reaction Co(tmeda)Cl2* → Co(tmeda)Cl* + Cl* on Co/Si-terminated CoSi2(110), tmeda: tetramethylethylenediamine by rev-vdW-DF2 (remark: this method puts whole depositions too far uphill) -> reaction energy (each species adsorbed separately) -0.65 eV
SiH₄* → SiH₃* + H* on a CoSi(100) slab (Co/Si-terminated) with a preadsorbed Cp coverage of 1.9 nm⁻², 1.56 nm² cell by optB88-vdW//rev-vdW-DF2 (remark: not checked against measurements) -> reaction energy (each species adsorbed separately) -0.28 eV
SnO₂ (amorphous), reaction Sn-O + H2O → Sn-OH + H-O of one molecule with one Sn-O bond, at one 1.97 Å bond picked for a low product, with the attacked Sn bonded to 5 O, and the leaving O to 2 Sn at an angle of 142° to the bond by PBE0-D3(BJ) on r2SCAN+rVV10 geometries (remark: the same calculation in r2SCAN+rVV10 missed its lab check on reaction energies; a learned potential made the glass; other bonds change too; the search is unsure in glasses with a metal; the attacked bond doesn't fully break) -> reaction energy (from the free gas and the empty glass, negative if favourable) -1.65 eV
otherwise unpassivated Ge(001)-(2×1), reaction SnH3* → SnH2* + H* (decomposition of an adsorbed fragment; the group's H moves to a surface Ge atom that is two bonds from its site, and its Sn atom bonds to a surface Ge atom that is two bonds from its site) at the two atoms of one dimer (Ge-SnH3 and Ge-H), 2.56 nm² cell by r2SCAN+rVV10 (remark: not checked against measurements; a state with two lone dangling bonds may have a lower, spin-polarized form) -> reaction energy -0.52 eV
surface reaction Al(C₂H₅)Cl_ads → AlCl_ads + C₂H₅_ads on NiAl(100), Al termination by optB88-vdW//rev-vdW-DF2 (remark: this method puts whole depositions too far uphill) -> reaction energy (each species adsorbed separately) -0.53 eV
cleavage of CH₃CC* into CH₂CC* and H* on the Al/Cu-terminated (101) surface of θ-phase CuAl₂ by optB88-vdW//rev-vdW-DF2 (remark: not checked against measurements) -> reaction energy (each species adsorbed separately) 0.13 eV
amorphous InGaZnO4 with 6.9 OH per nm², reaction O-H* + ZrCl4 → O-ZrCl3* + HCl (first ligand exchange), 1.16 nm² cell by rev-vdW-DF2//r2SCAN+rVV10 (remark: not checked against measurements; one patch of a glass that a learned potential made) -> reaction energy (from the separated reactants to the separated products, at the best site found) -1.19 eV
the reaction SiH3Cl* → SiH2Cl* + H* on Si-terminated PtSi(011) (axes b < a < c) precovered with 15.8 Si per nm², 1.58 nm² cell by r2SCAN+rVV10//rev-vdW-DF2 (remark: not checked against measurements; the surface itself rearranges; the layer rearranges into a lower form than its reference; an adsorbed state may be short-lived; the search may have missed a lower arrangement of the layer) -> reaction energy (each species adsorbed separately) -1.17 eV